First-principles data

compound & symmetry & case & method & remark & result \\
\hline
C6H22Br4N2Sn & P-1 & at 3 GPa & RS-DDH & - & theoretical band gap E_g 6.47 eV \\
In2AlAs2Sb & P-3m1 & - & PET-OMat-S (machine-learned potential) & without LO-TO splitting & ω_max(Γ) 208 1/cm \\
Co6Ga5Al & Cmmm & - & MACE-MPA-0 (machine-learned potential) & - & Voigt–Reuss–Hill shear modulus 83.02 GPa; E_Hill 216.0 GPa; VRH Poisson's ratio 0.301; polycrystalline longitudinal elastic wave velocity v_l 5.859 km s⁻¹; polycrystalline transverse sound velocity 3.129 km s⁻¹; θ_D^el 455.8 K \\
CaBaGeS4 & P2_1/m, #11 & uniaxial [100] strain of -2% & evGW0@PBEsol & - & theoretical direct gap E_g,dir 4.319 eV \\
Ba3GeAlSn2 & Imm2, #44 & - & r2SCAN+D3(BJ) & - & atomic volume 34.4 Å³/atom \\
V2CoBa3O9 & P-3m1, #164 & lattice parameters set to Ba3CoNb2O9 values & r²SCAN & - & avg. NN distance r_NN 2.102 Å; average V-site bond length (6 nearest neighbors) 1.965 Å \\
NiCoFeV & Pmmm, #47 & - & PBEsol+SOC & doubtful & net spin moment 0.44 μ_B/atom \\
Ca6SnSiO2 & P4/mmm & - & r²SCAN & - & unit cell dimension a 6.744 Å; unit-cell edge length c 4.763 Å; density ρ 3.214 g/cm3; avg. NN distance r_NN 2.578 Å; smallest first-neighbour distance of silicon 3.344 Å; longest center-to-vertex distance in the Si coordination polyhedron 3.372 Å \\